Computed values

r2SCAN run on Si→P substitution at the TiSi(101)/Si(001) junction interface, 1.69 x 10^14 cm^-2 (remark: an idealized interface; this method failed its lab check) finished: solute segregation energy ΔE_seg referenced to a bulk-like site in Si = -0.95 eV, energy to transfer the dopant from the TiSi interior to the interface = 0.02 eV, solute partitioning energy from silicon into TiSi = -0.96 eV, n-type SBH modulation by the interfacial dopant, relative to the undoped contact = -0.03 eV
r2SCAN run on GeO2/Ge(001) heterojunction with In replacing an interfacial Ge atom, 0.78 x 10^14 cm^-2 (remark: a nearly equal site gives another shift; an idealized interface; this method failed its lab check) finished: solute segregation energy ΔE_seg referenced to a bulk-like site in Ge = -0.02 eV
r2SCAN run on Be in place of Ga at the interface of HfN(111) on GaN(0001), 0.71×10¹⁴ per cm² (remark: another sort of site lies lower; the reference site may not be converged; an idealized interface; this method failed its lab check on Si and Ge) finished: energy to transfer the dopant from the GaN interior to the interface = -0.33 eV
r2SCAN run on B occupying the Si site at the SiO2/Si(001) boundary, abrupt model, 1.69 x 10^14 cm^-2 (remark: an idealized interface; this method failed its lab check) finished: solute segregation energy ΔE_seg referenced to a bulk-like site in Si = -0.29 eV
r2SCAN run on substitutional Sn on Ge or Si sites at the Si0.5Ge0.5/Si(111) interface, 0.65 x 10^14 cm^-2 (remark: the alloy is an ordered stand-in) finished: solute segregation energy ΔE_seg referenced to a bulk-like site in Si = -0.03 eV, energy to transfer the dopant from the Si0.5Ge0.5 interior to the interface = -0.08 eV, change in the band offsets of Si0.5Ge0.5 relative to Si = 0.00 eV
HSE06 run on S substituting for As at the Al0.5Ga0.5As/GaAs(001) heterointerface, 1.56 x 10^14 cm^-2 finished: energy to transfer the dopant from the GaAs interior to the interface = -0.16 eV, energy to transfer the dopant from the Al0.5Ga0.5As interior to the interface = 0.01 eV, E(dopant in Al0.5Ga0.5As) − E(dopant in GaAs) = -0.17 eV
HSE06 run on S-for-N substitution at the Pt/GaN interface, Pt(311) on GaN(10-10), 2.02 x 10^14 cm^-2 (remark: the reference site may not be converged; a lone dopant may differ; an idealized interface; the same calculation in r2SCAN failed its lab check on Si and Ge) finished: energy to transfer the dopant from the GaN interior to the interface = -2.74 eV
r2SCAN run on Sn in place of Ge or Si at the interface of Ge on Si0.25Ge0.75(001), 0.79×10¹⁴ per cm² (remark: the alloy is an ordered stand-in) finished: energy to transfer the dopant from the Si0.25Ge0.75 interior to the interface = 0.00 eV, solute segregation energy ΔE_seg referenced to a bulk-like site in Ge = -0.01 eV, change in the band-edge discontinuities (germanium minus Si0.25Ge0.75) = 0.00 eV
r2SCAN run on Si→As substitution at the TiSi(010)/Si(110) junction interface, 0.8 x 10^14 cm^-2 (remark: the contact is strongly strained; an idealized interface; this method failed its lab check) finished: solute segregation energy ΔE_seg referenced to a bulk-like site in Si = -1.03 eV, energy to transfer the dopant from the TiSi interior to the interface = -0.75 eV
HSE06 run on Sb occupying the Si site at the SiO2/Si(110) boundary, abrupt model, 1.59 x 10^14 cm^-2 (remark: a nearly equal site gives another shift; an idealized interface; this method failed its lab check) finished: solute segregation energy ΔE_seg referenced to a bulk-like site in Si = 0.01 eV
HSE06 run on substitutional Ga on the Si site at the C49-TiSi2(010)/Si(001) interface, 1.69 x 10^14 cm^-2 (remark: a nearly equal site gives another shift; the contact is strongly strained; an idealized interface; the same calculation in r2SCAN failed its lab check) finished: solute segregation energy ΔE_seg referenced to a bulk-like site in Si = -1.17 eV, ΔE_seg from C49-TiSi2 = -0.42 eV, E_bulk(impurity in C49-TiSi2) − E_bulk(impurity in Si) = -0.75 eV
r2SCAN run on Co_Ti substitutional defect at the C54 TiSi2(111)/Si(001) interface, 0.56 x 10^14 cm^-2 (remark: an idealized interface; this method failed its lab check) finished: energy change on moving the dopant from bulk C54-phase TiSi2 to the interface = -1.51 eV, n-type SBH modulation by the interfacial dopant, relative to the undoped contact = 0.07 eV